Relaxed structures from a DFT study of interstitial H near the interface of Al2SiO5 on GaN(0001)

They can include metastable forms and reference structures, such as a clean host or a free molecule. Learned potentials proposed many of the starting structures, and made any amorphous part.

A periodic cell (Al30Ga75H5N75O76Si15, charge +1), relaxed in r2SCAN:
276
Lattice="11.4785 0 0 -0.4415 11.47 0 0.5053 -0.5656 23.5528" pbc="T T T"
N 3.595 0.915 0.019
N 0.477 1.652 0.045
N 10.265 7.836 0.027
N 0.995 10.128 0.024
N 2.7 3.954 0.077
N 8.077 5.542 0.07
N 7.237 8.601 0.091
N 9.383 10.861 0.075
Ga 8.461 0.704 0.527
Ga 5.389 1.489 0.495
Ga 3.648 7.527 0.55
Ga 7.574 3.725 0.566
Ga 4.514 4.5 0.572
Ga 1.417 5.282 0.621
Ga 9.879 5.995 0.6
Ga 6.698 6.805 0.648
Ga 0.575 8.324 0.635
Ga 5.836 9.833 0.59
Ga 2.818 10.546 0.59
Ga 2.251 2.183 0.685
Ga 10.705 2.992 0.66
Ga 8.953 9.076 0.741
Ga -0.326 11.373 0.716
N 8.474 0.676 2.493
N 5.401 1.44 2.472
N 7.601 3.734 2.521
N 4.516 4.49 2.541
N 3.62 7.553 2.531
N 5.847 9.876 2.54
N 2.76 10.61 2.548
N 2.297 2.184 2.607
N 10.698 2.972 2.597
N 1.43 5.289 2.569
N 9.83 6.032 2.558
N 6.726 6.801 2.59
N 0.562 8.324 2.568
N 8.954 9.092 2.647
N -0.342 11.372 2.63
Ga 6.716 0.183 3.181
Ga 3.648 0.917 3.195
Ga 8.917 2.46 3.18
Ga 5.835 3.222 3.168
Ga 2.754 3.99 3.19
Ga 11.147 4.762 3.215
Ga 8.054 5.519 3.189
Ga 4.947 6.277 3.178
Ga 1.884 7.055 3.228
Ga 10.281 7.805 3.235
Ga 7.16 8.587 3.214
Ga 4.078 9.334 3.185
Ga 1.006 10.105 3.233
Ga 9.359 10.89 3.237
Ga 0.537 1.692 3.255
N 6.724 0.18 5.136
N 8.929 2.459 5.133
N 5.837 3.226 5.123
N 2.746 3.986 5.147
N 8.054 5.522 5.143
N 4.949 6.287 5.131
N 4.075 9.347 5.144
N 3.635 0.926 5.152
N 0.543 1.69 5.197
N 11.148 4.756 5.159
N 1.872 7.06 5.172
N 10.274 7.825 5.178
N 7.161 8.591 5.161
N 0.992 10.115 5.18
N 9.37 10.887 5.176
Ga 11.579 -0.095 5.835
Ga 8.487 0.686 5.799
Ga 5.394 1.451 5.782
Ga 2.316 2.206 5.811
Ga 10.693 2.974 5.789
Ga 7.602 3.733 5.767
Ga 4.513 4.506 5.771
Ga 1.437 5.269 5.794
Ga 9.824 6.034 5.781
Ga 6.712 6.797 5.77
Ga 3.645 7.564 5.797
Ga 0.561 8.338 5.83
Ga 8.93 9.095 5.8
Ga 5.833 9.864 5.793
Ga 2.758 10.615 5.821
N 8.499 0.686 7.748
N 5.384 1.459 7.729
N 10.7 2.977 7.74
N 7.604 3.732 7.72
N 4.505 4.511 7.721
N 1.44 5.277 7.742
N 9.836 6.04 7.723
N 6.707 6.799 7.719
N 3.647 7.565 7.742
N 5.829 9.869 7.746
N 11.57 -0.098 7.799
N 2.308 2.203 7.78
N 0.571 8.357 7.783
N 8.934 9.094 7.753
N 2.749 10.613 7.786
Ga 8.054 5.535 8.304
Ga 6.719 0.196 8.351
Ga 3.642 0.921 8.41
Ga 0.525 1.695 8.396
Ga 8.939 2.473 8.375
Ga 5.823 3.248 8.357
Ga 2.755 4.004 8.389
Ga 11.157 4.76 8.357
Ga 4.946 6.281 8.396
Ga 1.893 7.06 8.393
Ga 10.277 7.826 8.368
Ga 7.158 8.582 8.365
Ga 4.074 9.328 8.428
Ga 9.351 10.868 8.431
Ga 0.992 10.137 8.476
N 8.075 5.552 10.231
N 6.714 0.228 10.277
N 8.949 2.492 10.338
N 5.814 3.267 10.304
N 11.172 4.76 10.31
N 1.901 7.062 10.329
N 10.307 7.821 10.309
N 7.148 8.574 10.307
N 3.637 0.915 10.382
N 0.503 1.694 10.364
N 2.744 4.007 10.359
N 4.939 6.262 10.355
N 4.076 9.305 10.383
N 9.309 10.861 10.414
N 0.979 10.172 10.497
Ga 7.597 3.797 10.839
Ga 9.832 6.045 10.844
Ga 5.401 1.469 10.93
Ga 2.288 2.208 10.883
Ga 6.718 6.782 10.879
Ga 5.848 9.887 10.906
Ga 8.441 0.718 10.972
Ga 10.699 3.011 10.972
Ga 4.503 4.51 11.036
Ga 1.441 5.305 10.954
Ga 0.584 8.325 10.952
Ga 8.911 9.023 11.014
Ga 11.485 -0.061 11.057
Ga 3.648 7.53 11.111
Ga 2.816 10.593 11.114
H 9.022 8.685 12.505
O 6.024 10.337 12.624
O 2.232 2.102 12.749
O 7.562 3.841 12.688
O 9.795 5.694 12.695
O 6.839 6.419 12.669
O 5.446 1.821 12.792
O 0.954 8.192 12.774
O 11.077 0.384 12.921
O 8.342 1.093 12.85
O 11.104 3.174 12.884
O 4.162 4.175 12.911
O 1.202 5.475 12.862
O 3.589 7.101 12.898
O 3.293 10.427 12.888
Al 7.099 2.276 13.397
Al 0.613 1.793 13.508
Al 11.151 4.855 13.464
Al 8.188 5.432 13.484
Al 3.863 2.256 13.597
Al 2.165 6.688 13.784
Al 9.5 0.209 13.914
Si 6.451 10.084 14.117
O 8.143 10.109 14.068
Si 0.548 8.84 14.199
Al 6.344 7.047 14.268
Si 4.279 4.777 14.441
O 1.3 10.249 14.443
Si 2.851 10.813 14.37
O 10.497 8.865 14.538
O 3.46 0.907 14.642
O 8.122 7.02 14.62
O 5.957 8.653 14.655
O 8.777 4.459 14.84
Al 8.824 8.618 14.846
O 5.568 5.602 14.851
O 7.068 2.433 15.068
O 4.073 3.27 15.134
O 2.963 5.545 15.103
O 1.189 7.577 15.102
O 6.464 -0.276 15.181
O 0.77 1.736 15.188
O 11.213 5.275 15.253
O 9.718 0.755 15.514
O 3.516 10.287 15.843
Si 9.785 4.753 15.983
Al 0.141 6.764 16.419
Al 1.019 0.77 16.534
O 8.606 9.134 16.465
Al 5.528 -0.323 16.618
Si 6.625 2.451 16.56
Al 3.551 2.428 16.74
O 5.248 1.548 16.831
O 10.141 3.361 16.797
O 1.816 3.517 16.921
O 9.675 6.08 16.938
O 0.726 10.535 16.89
Al 9.475 1.524 17
Al 2.812 5.073 16.955
O 6.604 3.904 17.226
O 2.641 0.963 17.281
O 1.482 6.181 17.429
Al 2.621 10.631 17.4
O 7.72 1.579 17.479
O 11.148 8.1 17.456
Al 0.284 3.223 17.655
O 3.902 6.637 17.72
O 4.003 3.902 17.762
O 6.74 6.867 17.779
Si 8.132 9.789 17.79
O 6.529 10.087 17.799
O 11.319 1.384 17.862
Si 0.366 9.397 18.002
Al 8.432 6.59 18.175
O 2.002 9.055 18.241
O 4.192 10.812 18.203
O 9.335 -0.281 18.27
Al 2.404 7.319 18.489
Al 5.554 4.074 18.603
Si 5.326 6.921 18.553
O 8.55 8.435 18.825
O 11.335 4.075 19.104
Al 10.746 0.192 19.234
O 9.196 2.493 19.244
Al 5.413 10.09 19.232
O 11.148 10.162 19.211
O 8.841 5.252 19.273
O 4.962 8.318 19.317
Al 7.556 1.716 19.351
O 5.419 5.589 19.546
O 6.227 2.816 19.634
Si 9.785 4.008 19.609
H 9.129 8.568 19.599
O 7.052 0.092 19.963
O 2.037 6.932 20.09
O 10.684 0.887 20.907
O 5.324 10.042 21.097
O 10.12 3.702 21.23
O 9.375 7.479 21.207
O 1.744 -0.398 21.265
O 7.726 1.99 21.294
O 1.43 2.555 21.284
O 2.298 4.734 21.326
O 8.006 9.842 21.294
O 4.628 2.68 21.392
O 11.557 5.948 21.386
O 6.369 7.496 21.353
O 0.26 8.609 21.426
O 2.936 9.012 21.356
Si 6.274 2.943 21.492
O 6.755 4.481 21.49
Al 5.711 5.862 21.52
Si 2.494 6.349 21.509
O 4.098 6.662 21.481
Al 4.623 8.435 21.525
Si 6.735 10.812 21.476
Al 9.461 2.08 21.624
Al 0.441 4.218 21.558
Al 0.854 0.976 21.744
Al 3.05 3.21 21.784
Si 10.848 7.306 21.821
Al 7.897 8.158 21.797
Si 1.528 9.571 21.804
H 4.051 0.344 22.551
H 8.519 4.97 22.603
H 9.897 10.221 22.609
N 7.188 -0.349 23.248
N 2.313 6.518 23.345
N 6.333 2.678 23.392
N 9.473 1.912 23.479
N 11.69 4.155 23.498
N 5.483 5.705 23.523
N 4.634 8.726 23.491

A periodic cell (Al30Ga75H5N75O76Si15, charge +1), relaxed in r2SCAN:
276
Lattice="11.4785 0 0 -0.4415 11.47 0 0.5053 -0.5656 23.5528" pbc="T T T"
N 3.591 0.936 0.029
N 7.242 8.606 0.023
N 1.02 10.146 0.03
N 0.467 1.676 0.058
N 2.688 3.979 0.06
N 8.071 5.559 0.07
N 10.296 7.851 0.051
N 9.39 10.876 0.068
Ga 8.462 0.733 0.501
Ga 5.391 1.503 0.506
Ga 3.64 7.539 0.539
Ga 10.679 3.019 0.644
Ga 7.566 3.74 0.55
Ga 4.503 4.522 0.58
Ga 1.407 5.288 0.638
Ga 9.871 6.004 0.612
Ga 6.693 6.829 0.619
Ga 5.851 9.837 0.552
Ga 2.842 10.577 0.616
Ga 2.246 2.208 0.686
Ga 0.593 8.329 0.666
Ga 8.935 9.086 0.718
Ga -0.334 11.399 0.729
N 8.475 0.69 2.476
N 5.399 1.449 2.478
N 7.598 3.744 2.511
N 4.508 4.503 2.545
N 3.617 7.567 2.523
N 5.846 9.88 2.512
N 2.294 2.199 2.606
N 10.69 2.987 2.584
N 1.426 5.298 2.578
N 9.828 6.043 2.561
N 6.721 6.813 2.571
N 0.567 8.339 2.583
N 8.95 9.102 2.628
N 2.763 10.622 2.555
N -0.34 11.381 2.633
Ga 6.717 0.187 3.168
Ga 3.648 0.934 3.202
Ga 8.91 2.472 3.175
Ga 5.834 3.234 3.165
Ga 2.752 4.002 3.201
Ga 11.141 4.771 3.221
Ga 8.045 5.529 3.181
Ga 4.947 6.291 3.173
Ga 1.888 7.064 3.236
Ga 10.275 7.819 3.233
Ga 7.157 8.594 3.203
Ga 4.085 9.341 3.185
Ga 1.008 10.119 3.245
Ga 9.352 10.899 3.227
Ga 0.53 1.709 3.252
N 6.723 0.181 5.126
N 8.926 2.465 5.127
N 5.835 3.233 5.119
N 8.05 5.527 5.135
N 4.948 6.292 5.127
N 4.075 9.351 5.141
N 3.633 0.932 5.154
N 0.54 1.697 5.192
N 2.745 3.991 5.153
N 11.145 4.761 5.16
N 1.872 7.064 5.176
N 10.272 7.83 5.174
N 7.16 8.595 5.151
N 0.992 10.122 5.184
N 9.368 10.891 5.167
Ga 11.576 -0.089 5.833
Ga 8.485 0.691 5.793
Ga 5.396 1.456 5.778
Ga 2.313 2.211 5.815
Ga 10.688 2.978 5.791
Ga 7.6 3.739 5.766
Ga 4.513 4.511 5.774
Ga 1.434 5.273 5.8
Ga 9.819 6.038 5.78
Ga 6.71 6.801 5.768
Ga 3.646 7.568 5.801
Ga 0.559 8.342 5.832
Ga 8.928 9.1 5.797
Ga 5.833 9.867 5.792
Ga 2.76 10.62 5.824
N 8.499 0.686 7.741
N 5.384 1.461 7.723
N 10.698 2.976 7.738
N 7.602 3.732 7.718
N 4.504 4.511 7.724
N 1.437 5.275 7.745
N 9.832 6.038 7.721
N 6.706 6.796 7.717
N 3.646 7.563 7.743
N 8.933 9.091 7.748
N 5.828 9.867 7.743
N 11.569 -0.098 7.796
N 2.306 2.203 7.78
N 0.57 8.356 7.783
N 2.75 10.613 7.786
Ga 6.718 0.195 8.345
Ga 8.052 5.533 8.31
Ga 3.643 0.921 8.41
Ga 0.524 1.695 8.396
Ga 8.936 2.472 8.374
Ga 5.823 3.247 8.362
Ga 2.754 4.003 8.394
Ga 11.153 4.758 8.361
Ga 4.946 6.28 8.402
Ga 1.892 7.057 8.397
Ga 10.276 7.822 8.37
Ga 7.157 8.578 8.363
Ga 4.072 9.326 8.431
Ga 9.35 10.865 8.426
Ga 0.993 10.135 8.477
N 8.074 5.544 10.237
N 6.711 0.222 10.268
N 8.948 2.487 10.335
N 5.814 3.261 10.309
N 11.167 4.751 10.312
N 1.899 7.051 10.332
N 10.31 7.809 10.308
N 7.147 8.564 10.303
N 3.64 0.912 10.379
N 0.503 1.688 10.361
N 2.741 4.001 10.364
N 4.939 6.256 10.36
N 4.071 9.296 10.386
N 9.31 10.852 10.405
N 0.982 10.164 10.495
Ga 5.405 1.462 10.936
Ga 2.289 2.2 10.886
Ga 7.598 3.791 10.853
Ga 9.83 6.035 10.858
Ga 6.718 6.775 10.89
Ga 5.847 9.879 10.896
Ga 11.487 -0.07 11.049
Ga 8.44 0.709 10.961
Ga 10.698 3.001 10.977
Ga 4.501 4.504 11.043
Ga 1.433 5.295 10.961
Ga 0.585 8.317 10.955
Ga 8.912 9.014 11.011
Ga 3.643 7.519 11.119
Ga 2.818 10.592 11.117
H 9.03 8.659 12.493
O 6.017 10.332 12.608
O 7.569 3.825 12.703
O 9.788 5.668 12.707
O 6.834 6.403 12.678
O 8.348 1.077 12.832
O 5.455 1.809 12.801
O 2.239 2.073 12.751
O 0.969 8.175 12.774
O 11.089 0.361 12.905
O 11.101 3.15 12.887
O 4.158 4.159 12.915
O 1.183 5.451 12.866
O 3.574 7.072 12.902
O 3.306 10.473 12.89
Al 7.113 2.254 13.409
Al 0.615 1.769 13.511
Al 11.138 4.826 13.487
Al 8.184 5.424 13.506
Al 3.868 2.237 13.599
Al 2.146 6.661 13.786
Al 9.507 0.177 13.88
O 8.144 10.087 14.027
Si 6.455 10.074 14.097
Si 0.559 8.822 14.2
Al 6.345 7.045 14.279
Si 4.276 4.767 14.444
Si 2.874 10.809 14.387
O 10.502 8.87 14.506
O 1.339 10.208 14.458
O 8.122 7.029 14.619
O 5.941 8.651 14.641
O 3.469 0.909 14.682
O 8.737 4.476 14.89
O 5.551 5.605 14.855
Al 8.834 8.623 14.851
O 7.124 2.396 15.083
O 4.1 3.251 15.134
O 2.935 5.497 15.102
O 1.165 7.541 15.103
O 6.48 -0.279 15.156
O 0.785 1.716 15.185
O 11.181 5.247 15.268
O 9.728 0.747 15.463
O 3.557 10.278 15.848
Si 9.75 4.759 16.034
Al 0.077 6.756 16.426
O 8.632 9.193 16.44
Al 5.62 -0.393 16.642
Al 1.071 0.855 16.588
Si 6.687 2.441 16.575
Al 3.677 2.358 16.715
O 5.331 1.506 16.845
O 10.082 3.383 16.888
Al 2.737 4.991 16.933
O 0.759 10.598 16.892
Al 9.493 1.364 17.001
O 1.709 3.506 16.976
O 9.691 6.123 16.961
O 6.595 3.892 17.224
O 2.699 0.987 17.316
O 1.441 6.153 17.428
O 11.175 8.143 17.431
Al 2.659 10.649 17.39
O 7.788 1.616 17.535
Al 11.679 3.253 17.743
O 3.983 3.866 17.727
O 3.888 6.631 17.694
O 6.693 6.8 17.753
Si 8.146 9.694 17.838
O 6.531 10.119 17.754
O 11.294 1.399 17.898
Si 0.387 9.439 17.977
O 9.366 -0.289 18.233
Al 8.42 6.75 18.22
O 2.027 9.061 18.201
O 4.212 10.801 18.218
Al 2.392 7.316 18.371
Si 5.304 6.906 18.539
Al 5.533 4.074 18.586
O 8.434 8.448 18.852
O 11.302 4.118 19.215
Al 5.453 10.081 19.219
O 11.252 10.204 19.23
Al 10.742 0.152 19.254
O 8.802 5.329 19.274
O 4.958 8.309 19.331
Al 7.524 1.725 19.382
O 9.142 2.558 19.483
O 6.18 2.81 19.634
O 5.347 5.578 19.555
Si 9.725 4.108 19.679
O 7.088 0.066 19.951
O 2.127 7.121 20.073
H 2.539 8.308 20.526
O 10.67 0.909 20.905
O 5.339 10.039 21.094
O 2.353 4.72 21.204
O 2.872 9.063 21.216
O 1.757 -0.326 21.305
O 7.64 1.944 21.346
O 1.399 2.582 21.294
O 10.088 3.85 21.31
O 9.422 7.287 21.284
O 6.369 7.471 21.341
O 8.033 9.849 21.336
O 4.597 2.576 21.413
O 0.382 6.064 21.449
O 0.248 8.664 21.441
Al 9.412 2.154 21.532
Si 6.225 2.916 21.514
Al 0.443 4.224 21.526
O 6.685 4.46 21.49
Al 5.654 5.852 21.503
Si 2.388 6.312 21.52
O 4.027 6.704 21.497
Al 4.705 8.413 21.513
Si 6.759 10.813 21.481
Al 7.953 8.128 21.675
Al 0.804 1.02 21.764
Al 3.045 3.199 21.77
Si 10.896 7.321 21.861
Si 1.464 9.659 21.851
H 4.06 0.386 22.561
H 8.543 5 22.603
H 9.888 10.242 22.602
N 7.182 -0.339 23.253
N 9.462 1.94 23.424
N 6.308 2.696 23.416
N 2.315 6.517 23.363
N 11.691 4.182 23.482
N 5.468 5.721 23.512
N 4.615 8.745 23.455

A periodic cell (Al30Ga75H5N75O76Si15, net moment 1 μB), relaxed in r2SCAN:
276
Lattice="11.4785 0 0 -0.4415 11.47 0 0.5053 -0.5656 23.5528" pbc="T T T"
N 3.583 0.925 0.03
N 7.23 8.608 0.05
N 0.991 10.138 0.039
N 0.464 1.664 0.061
N 2.691 3.965 0.085
N 8.069 5.555 0.079
N 10.279 7.849 0.068
N 9.377 10.872 0.078
Ga 8.454 0.726 0.5
Ga 5.38 1.496 0.498
Ga 7.566 3.735 0.549
Ga 3.633 7.536 0.539
Ga 10.681 3.005 0.649
Ga 4.502 4.518 0.583
Ga 1.413 5.296 0.631
Ga 9.872 6.005 0.613
Ga 6.689 6.826 0.627
Ga 5.841 9.835 0.566
Ga 2.813 10.556 0.592
Ga 2.24 2.194 0.689
Ga 0.583 8.332 0.659
Ga 8.931 9.082 0.725
Ga -0.335 11.38 0.719
N 8.468 0.689 2.481
N 5.393 1.446 2.479
N 7.595 3.741 2.516
N 3.613 7.562 2.535
N 5.843 9.882 2.531
N 2.289 2.193 2.614
N 10.686 2.98 2.594
N 4.506 4.499 2.553
N 1.424 5.295 2.583
N 9.823 6.039 2.57
N 6.719 6.81 2.583
N 0.56 8.334 2.591
N 8.944 9.101 2.641
N 2.754 10.619 2.554
N -0.349 11.379 2.636
Ga 6.712 0.188 3.17
Ga 3.642 0.925 3.196
Ga 8.907 2.468 3.175
Ga 5.83 3.23 3.163
Ga 2.747 3.998 3.196
Ga 11.14 4.767 3.215
Ga 8.043 5.526 3.182
Ga 4.942 6.289 3.173
Ga 1.882 7.062 3.234
Ga 10.271 7.816 3.232
Ga 7.152 8.594 3.206
Ga 4.076 9.341 3.178
Ga 1.001 10.116 3.237
Ga 9.347 10.898 3.226
Ga 0.525 1.701 3.251
N 6.718 0.184 5.132
N 8.922 2.464 5.132
N 5.832 3.232 5.122
N 8.046 5.526 5.141
N 4.945 6.291 5.132
N 4.07 9.352 5.142
N 3.629 0.932 5.155
N 0.536 1.696 5.196
N 2.741 3.989 5.154
N 11.142 4.76 5.161
N 1.867 7.063 5.18
N 10.267 7.83 5.179
N 7.155 8.595 5.158
N 0.987 10.122 5.185
N 9.363 10.892 5.172
Ga 11.572 -0.089 5.831
Ga 8.481 0.691 5.794
Ga 5.39 1.456 5.778
Ga 2.31 2.21 5.812
Ga 10.685 2.978 5.788
Ga 7.596 3.738 5.766
Ga 4.509 4.511 5.771
Ga 1.43 5.272 5.795
Ga 9.816 6.038 5.777
Ga 6.707 6.801 5.767
Ga 3.642 7.569 5.796
Ga 0.555 8.343 5.828
Ga 8.923 9.1 5.795
Ga 5.827 9.868 5.788
Ga 2.754 10.62 5.819
N 8.496 0.688 7.744
N 5.38 1.464 7.726
N 10.694 2.978 7.738
N 7.598 3.734 7.72
N 4.501 4.512 7.724
N 1.434 5.275 7.743
N 9.829 6.039 7.72
N 6.702 6.798 7.718
N 3.644 7.565 7.742
N 8.928 9.095 7.749
N 5.824 9.871 7.742
N 11.564 -0.095 7.796
N 2.303 2.204 7.782
N 0.566 8.359 7.781
N 2.746 10.616 7.785
Ga 6.714 0.198 8.344
Ga 8.049 5.535 8.309
Ga 3.639 0.923 8.411
Ga 0.52 1.698 8.395
Ga 8.934 2.475 8.374
Ga 5.819 3.249 8.362
Ga 2.751 4.006 8.392
Ga 11.15 4.761 8.358
Ga 4.943 6.282 8.4
Ga 1.889 7.058 8.389
Ga 10.272 7.825 8.364
Ga 7.152 8.581 8.361
Ga 4.068 9.329 8.427
Ga 9.347 10.867 8.427
Ga 0.989 10.14 8.472
N 8.072 5.55 10.236
N 6.709 0.228 10.267
N 8.946 2.492 10.335
N 5.812 3.267 10.31
N 11.165 4.756 10.31
N 1.897 7.054 10.322
N 10.305 7.815 10.301
N 7.14 8.57 10.3
N 3.637 0.915 10.382
N 0.5 1.694 10.36
N 2.74 4.006 10.362
N 4.937 6.26 10.358
N 4.068 9.3 10.38
N 9.307 10.856 10.41
N 0.978 10.173 10.487
Ga 5.402 1.467 10.938
Ga 2.286 2.206 10.886
Ga 7.596 3.796 10.852
Ga 9.829 6.042 10.855
Ga 6.715 6.78 10.89
Ga 0.581 8.323 10.939
Ga 5.842 9.885 10.896
Ga 8.436 0.715 10.963
Ga 10.696 3.007 10.978
Ga 4.499 4.51 11.047
Ga 1.431 5.301 10.959
Ga 8.905 9.016 11.009
Ga 11.485 -0.063 11.051
Ga 3.639 7.524 11.113
Ga 2.814 10.592 11.118
H 9.001 8.634 12.484
O 6.007 10.358 12.604
O 2.234 2.094 12.748
O 7.57 3.836 12.702
O 9.79 5.679 12.703
O 6.836 6.41 12.678
O 0.97 8.19 12.745
O 8.348 1.091 12.831
O 5.454 1.82 12.799
O 11.09 0.377 12.906
O 11.098 3.162 12.885
O 4.16 4.167 12.918
O 1.186 5.456 12.861
O 3.576 7.076 12.892
O 3.305 10.443 12.886
Al 7.111 2.266 13.409
Al 0.615 1.785 13.516
Al 11.138 4.837 13.488
Al 8.188 5.435 13.506
Al 3.865 2.243 13.603
Al 2.159 6.656 13.787
Al 9.506 0.19 13.883
O 8.14 10.1 14.002
Si 6.452 10.088 14.092
Si 0.555 8.826 14.173
Al 6.35 7.052 14.281
O 10.493 8.893 14.45
O 1.335 10.208 14.447
Si 2.873 10.801 14.382
Si 4.281 4.769 14.451
O 8.127 7.044 14.616
O 5.938 8.66 14.621
O 3.459 0.9 14.65
Al 8.838 8.642 14.841
O 8.749 4.487 14.884
O 5.562 5.607 14.851
O 7.119 2.41 15.08
O 4.097 3.254 15.137
O 2.949 5.514 15.103
O 1.16 7.541 15.064
O 6.48 -0.27 15.156
O 0.79 1.75 15.19
O 11.188 5.256 15.264
O 9.727 0.767 15.461
O 3.558 10.288 15.846
Si 9.759 4.767 16.035
Al 0.1 6.769 16.413
O 8.615 9.251 16.408
Al 5.621 -0.371 16.648
Al 1.086 0.878 16.587
Si 6.689 2.45 16.576
Al 3.667 2.408 16.748
O 5.325 1.528 16.841
O 10.099 3.384 16.87
O 0.781 10.629 16.882
Al 9.5 1.373 17.01
O 1.747 3.542 16.988
Al 2.769 5.058 16.971
O 9.695 6.125 16.963
O 6.612 3.904 17.221
O 2.711 1.013 17.312
O 11.149 8.214 17.296
O 1.455 6.21 17.417
Al 2.66 10.661 17.393
O 7.786 1.619 17.529
Al 11.7 3.269 17.729
O 4.01 3.899 17.742
O 3.887 6.622 17.692
O 6.708 6.796 17.734
Si 8.145 9.713 17.825
O 6.531 10.141 17.756
O 11.31 1.41 17.893
Si 0.389 9.45 17.941
O 9.368 -0.268 18.227
Al 8.431 6.744 18.232
O 2.016 9.069 18.182
O 4.213 10.819 18.217
Al 2.411 7.343 18.45
Si 5.316 6.909 18.522
Al 5.564 4.092 18.594
O 8.446 8.458 18.819
O 11.302 4.122 19.192
Al 5.442 10.072 19.218
O 11.231 10.189 19.194
Al 10.749 0.153 19.253
O 8.791 5.304 19.274
H 10.92 7.017 19.31
O 4.96 8.314 19.276
Al 7.535 1.728 19.386
O 9.158 2.546 19.46
O 5.378 5.593 19.549
O 6.193 2.817 19.634
Si 9.738 4.097 19.677
O 7.095 0.076 19.962
O 2.065 6.964 20.051
O 10.675 0.9 20.906
O 5.345 10.027 21.084
O 1.734 -0.371 21.294
O 7.654 1.969 21.345
O 1.408 2.566 21.305
O 10.102 3.822 21.306
O 2.324 4.723 21.303
O 9.374 7.285 21.322
O 6.347 7.496 21.345
O 8.037 9.851 21.345
O 4.602 2.603 21.413
O 2.921 9.047 21.358
Al 9.426 2.142 21.54
Si 6.232 2.931 21.515
O 6.687 4.475 21.498
Al 5.661 5.874 21.506
O 0.294 6.027 21.491
Si 2.41 6.352 21.497
O 4.044 6.681 21.503
Al 4.601 8.438 21.527
O 0.22 8.653 21.457
Si 6.753 10.802 21.48
Al 0.453 4.229 21.566
Al 7.921 8.136 21.705
Al 0.823 0.99 21.76
Al 3.044 3.202 21.791
Si 1.513 9.594 21.815
Si 10.868 7.316 21.863
H 4.04 0.361 22.562
H 8.538 5.003 22.612
H 9.887 10.229 22.612
N 7.175 -0.341 23.255
N 9.461 1.933 23.434
N 6.308 2.692 23.42
N 2.312 6.522 23.373
N 11.688 4.168 23.513
N 5.47 5.717 23.53
N 4.624 8.739 23.494
